Calculations on the gas-phase dissociative ionization e⁻ + GeCl2(NMe2)2 → GeCl2(NMe2) + NMe2⁺ (rearranged) + 2 e⁻ with PBE0-D3(BJ)//ωB97X-D3(BJ) (remark: not checked against measurements) yield a thermochemical onset at 0 K of 8.70 eV.